DFT results

At the DFT-PBEsol level, YRu2B2 (space group I4/mmm) shows a mean linear thermal expansion coefficient at 300 K (full QHA, PBEsol) of 5.2 ppm/°C and a PBEsol thermal expansion mode cancellation ratio −α_neg/α_pos at 300 K of 14 %.

According to DFT-r2SCAN, Ca(N3)2 (space group Fddd) has a mean atomic volume of 13 A^3/atom.

According to AMSET (r2SCAN's bands fitted to HSE06's, with spin-orbit coupling), Mg2GeO4 (space group P4122) (temperature: 300, bands: hse06, carriers: electrons, doping: 19) has an AMSET thermopower at n = 10¹⁹ cm⁻³ and T = 300 K of -149 μV/K, an n-type PF_max at 300 K calculated with AMSET of 4.0 μW/(cm K²) and a ZT at optimal n-type doping (T = 300 K, assumed κ_L) of 0.11.

At the r2SCAN, at 300 K with vibrations level, BaBiO2Cl (space group Cmcm) shows a r2SCAN volume at 300 K including vibrational effects of 22.55 A^3/atom.

According to DFT-HSE06, ZnSbAsO6 (space group P312) has a theoretical minimum vertical gap between the valence and conduction bands of 4.10 eV and a ρ_calc of 6.10 g cm⁻³.

According to r2SCAN with independent particles and HSE06's gap, at 589 nm, SrBr2O4 (space group Fddd) (gap: HSE06, wavelength: 589, thickness: 500) has a refractive index at 589 nm (for photon energies below the direct gap) of 1.97 and a Δn at 589 nm (for hν < direct E_g) of 0.495.

At the DFT-r2SCAN level, CsPbSb (space group Imm2) shows a net spin moment of 0.0 μB per atom.

At the DFT-r2SCAN level, K2Cd2SnP (space group P4mm) shows an electrical resistivity at 300 K of 34 micro-ohm cm.

According to DFT-HSE06, LaSbS3 (space group Pna21) has a theoretical minimum vertical gap between the valence and conduction bands of 2.05 eV.

At the r2SCAN+rVV10 level, NaGe2H2(OH) (space group R-3m) shows a ρ_calc of 3.02 g cm⁻³, a signed distance to the hull of all other phases (positive above) of 89 meV/atom and an E_coh per atom of 3.27 eV atom⁻¹.

At the DFT-PBEsol level, NaAg2Sb (space group Cmcm) shows an electrical resistivity at 300 K of 34 micro-ohm cm.

At the optB86b-vdW level, Pd3W4S14 (space group P312) shows a net spin moment of 0.0 μB per atom.

At the r2SCAN+rVV10 level, RaThTe4 (space group P21) shows a mean atomic volume of 35 A^3/atom.

At the r2SCAN+rVV10 level, PbF4 (space group I41/amd) shows a bulk modulus B_0 of 68 GPa.

At the r2SCAN+rVV10 level, K3NaO (space group Pm-3m) shows a ρ_calc of 1.55 g cm⁻³, a signed distance to the hull of all other phases (positive above) of 187 meV/atom, an E_coh per atom of 1.94 eV atom⁻¹ and an electronic density of states at the Fermi level N(E_F) of 0.04 per eV per atom.

At the PET-OMAD, harmonic (on a structure that the potential relaxed and DFT didn't) level, TlCu3Se2 (space group P-3m1) (element: Cu) shows a lowest zone-center optical phonon frequency (MLIP, imaginary shown as negative) of 38 1/cm, an ω_max(Γ) (MLIP, no LO-TO splitting) of 337 1/cm, a minimum phonon frequency over cell-doubling q-points with a machine-learned interatomic potential (negative values denote imaginary frequencies) of 15 1/cm, an imaginary soft-mode frequency from an ML potential (most negative value, 0 if none) of 0 1/cm, a highest phonon frequency from a machine-learned interatomic potential of 341 1/cm and a ⟨ω_ph⟩ (ML potential) of 122 1/cm.

At the r2SCAN+rVV10 level, ordered Mg0.5Zn0.5Te (space group P-4m2) shows a mean atomic volume of 31 A^3/atom.

At the DFT-r2SCAN level, ScRhH3 (space group Cmcm) shows an electrical resistivity of a square nanowire 8 nm wide at 300 K (r2SCAN) of 5.1 micro-ohm cm.

According to r2SCAN, for the best-conducting or the mean polarisation, SrPd2Si2 (space group P4/nmm) (remark: above a zero of ε1 at 3.20 eV that is too damped to count) has a lowest plasmon energy ħω_p (highest-conductivity or averaged polarization) of 14.92 eV.

At the r2SCAN+rVV10, for the best-conducting or the mean polarisation level, LiCu4As (space group Cmcm) shows a lowest plasmon energy ħω_p (highest-conductivity or averaged polarization) of 16.26 eV.

At the r2SCAN+rVV10 level, PbLa2S4 (space group I-42d) shows an E_f of -2.0 eV atom⁻¹.

According to DFT-r2SCAN, LuFeB2 (space group Pnma) has a maximum local moment m_max of 1.88 μ_B, a saturation magnetisation μ_0M_s of 0.00 T, an unsigned degree of spin polarisation at E_F of 0.0 % and an energy change from FM to the most stable non-FM ordering of -6 meV per magnetic atom.

At the DFT (LDA) level, HfNiBi2 (space group P3m1) shows an E_f of -0.1 eV atom⁻¹.

According to DFT-PBEsol, Zn8BN (space group P3m1) has a ρ_calc of 6.63 g cm⁻³ and an electronic density of states at the Fermi level N(E_F) of 0.15 per eV per atom.